First-principles data

| crystal | space group | system | functional | remark | result |
|---|---|---|---|---|---|
| copper aluminum ditelluride (CuAlTe₂) | I4̄2d, #122 | Au_Al defect, site fraction 1/10 | r2SCAN+rVV10 | doubtful | ΔE_sub 1.72 eV |
| (100)-oriented CrCoAs₂ surface | Pmn2₁, #31 | film thickness 3.5 Å | rMS-RPBEl | doubtful: it includes the strain energy of another functional's geometry | surface energy 0.89 J m-2 |
| AlFe₄Si₃ | P4/mmm, #123 | - | HISS | - | density of states N(E) averaged over approximately EF ± 0.4 eV 0.141 states/eV per atom |
| CsH₆AsC₂Se₂ | C2/c, #15 | - | DFT-PBEsol | - | calculated largest gap near EF 2.296 eV; calculated highest occupied to lowest unoccupied eigenvalue gap 2.296 eV |